Computed values

| Compound | System | Functional | Remark | Result |
|---|---|---|---|---|
| GaN (space group P63mc) doped with 2.7×10²¹ cm⁻³ Bi (6.25% of the N sublattice) | without spin-orbit coupling, periodic arrangement of neutral dopant atoms, undoped bulk r2SCAN cell dimensions | r2SCAN | not checked against measurements | calculated forbidden energy gap of the dopant-free host 2.327 eV |
| MgZnO2 (Pmc21) with 12.5% of the Zn sites occupied by Sn (2.6×10²¹ cm⁻³) | ordered alloy, periodic dopants in charge state q = 0, undoped lattice parameters from r2SCAN, w/o SOC | TASK on r²SCAN geometries | not checked against measurements | calculated forbidden energy gap of the dopant-free host 3.776 eV |
| Si (Fd-3m) with V on 1.56% of the Si sites (7.7×10²⁰ cm⁻³) | periodic array of neutral dopants, at the undoped r2SCAN lattice, no spin-orbit coupling | HSE06 on r²SCAN geometries | not checked against measurements | calculated forbidden energy gap of the dopant-free host 1.142 eV |
| Si (Fd-3m) with V on 3.12% of the Si sites (1.5×10²¹ cm⁻³) | periodic array of neutral dopants, at the undoped r2SCAN lattice, no spin-orbit coupling | HSE06 on r²SCAN geometries | not checked against measurements | calculated forbidden energy gap of the dopant-free host 1.142 eV |
| Si3Ge (P-4m2) with Pb on 1.04% of the Si sites (3.8×10²⁰ cm⁻³) | ordered alloy, periodic array of neutral dopants, site beside 2 Si and 2 Ge, at the undoped r2SCAN lattice, site symmetry mm2, no spin-orbit coupling | HSE06 on r²SCAN geometries | not checked against measurements | calculated forbidden energy gap of the dopant-free host 0.905 eV |
| Pb-substituted InGaZnO4 (R3m, 25% of the In sublattice, 3.1×10²¹ cm⁻³) | crystal with separate Ga and Zn layers, neutral dopants in a periodic supercell, undoped r2SCAN lattice parameters, without SOC | TASK on r²SCAN geometries | not checked against measurements | calculated forbidden energy gap of the dopant-free host 2.669 eV |
| I-doped 2H-MoTe2 (P63/mmc, 6.25% of Te sites substituted, 1.6×10²¹ cm⁻³) | bulk layered host, neutral dopants in periodic supercell geometry, lattice held at undoped r2SCAN+rVV10 values, site sym. 3m, w/o SOC | TASK on r²SCAN+rVV10 geometries | not checked against measurements | calculated forbidden energy gap of the dopant-free host 1.085 eV |
| heavily lead-doped GaAs (F-43m, 1.4×10²¹ dopant atoms/cm³ on 6.25% of the gallium sites) | without spin-orbit coupling, periodic arrangement of neutral dopant atoms, undoped bulk r2SCAN cell dimensions | HSE06 on r²SCAN geometries | not checked against measurements | calculated forbidden energy gap of the dopant-free host 1.300 eV |
| MoSe2 (2H polytype, P63/mmc) containing 5.0×10²⁰ Cl atoms per cm³ on 1.56% of its Se lattice sites | bulk layered host, neutral dopants in periodic supercell geometry, lattice held at undoped r2SCAN+rVV10 values, site sym. 3m, w/o SOC | LAK on r²SCAN+rVV10 geometries | not checked against measurements | calculated forbidden energy gap of the dopant-free host 1.063 eV |
| SnO2 (P42/mnm) doped on the Sn site at an atomic ratio Pb/(Pb + Sn) = 2.08% (5.7×10²⁰ cm⁻³) | without spin-orbit coupling, periodic arrangement of neutral dopant atoms, undoped bulk r2SCAN cell dimensions | TASK on r²SCAN geometries | not checked against measurements | calculated forbidden energy gap of the dopant-free host 2.654 eV; calculated eigenvalue gap between occupied and empty bands of the doped system on the k-mesh used 2.550 eV |
| In-doped ZnSe (F-43m, 6.9×10²⁰ cm⁻³, 3.12% of Zn sites substituted) | without spin-orbit coupling, periodic arrangement of neutral dopant atoms, undoped bulk r2SCAN cell dimensions | LAK on r²SCAN geometries | not checked against measurements | calculated forbidden energy gap of the dopant-free host 2.323 eV |
| C-substituted InAlP2 (P-4m2, 6.25% of In atoms replaced, dopant density 6.8×10²⁰ cm⁻³) | ordered alloy, neutral dopant supercell, cell not relaxed after doping (undoped r2SCAN lattice), m site, no spin-orbit | TASK on r²SCAN geometries | not checked against measurements; the band edge that is followed isn't the host's outermost in this method | calculated forbidden energy gap of the dopant-free host 2.574 eV |
| InP (F-43m) with Sc on 6.25% of the In sites (1.2×10²¹ cm⁻³) | periodic array of neutral dopants, at the undoped r2SCAN+rVV10 lattice, no spin-orbit coupling | r2SCAN | not checked against measurements | calculated forbidden energy gap of the dopant-free host 1.076 eV; calculated eigenvalue gap between occupied and empty bands of the doped system on the k-mesh used 1.367 eV |
| V-substituted InGaZnO4 (R3m, 11.1% of the In sublattice, 1.4×10²¹ cm⁻³) | layered Ga/Zn ordering, periodically repeated neutral impurities of Cs symmetry, r2SCAN lattice of the pure host crystal, spin-orbit coupling not included | TASK on r²SCAN geometries | not checked against measurements | calculated forbidden energy gap of the dopant-free host 2.671 eV |
| R3m-structured InGaZnO4 with 7.7×10²⁰ Pb atoms per cubic centimeter in place of 6.25% of its In atoms | crystal with separate Ga and Zn layers, neutral dopants in a periodic supercell, undoped r2SCAN lattice parameters, without SOC | r2SCAN | not checked against measurements | calculated forbidden energy gap of the dopant-free host 1.746 eV |
| HfS2, P-3m1 phase, with 4.17% of Hf replaced by V (6.2 × 10^20 cm^-3) | periodically doped bulk layered solid, neutral dopants, cell held at the pristine r2SCAN+rVV10 size and shape, no spin-orbit interaction | LAK on r²SCAN+rVV10 geometries | not checked against measurements | calculated forbidden energy gap of the dopant-free host 1.620 eV |
| ZnO (P63mc) with Ce on 2.78% of the Zn sites (1.2×10²¹ cm⁻³) | periodic array of neutral dopants, at the undoped r2SCAN lattice, site symmetry m, no spin-orbit coupling | LAK on r²SCAN geometries | not checked against measurements | calculated forbidden energy gap of the dopant-free host 1.465 eV |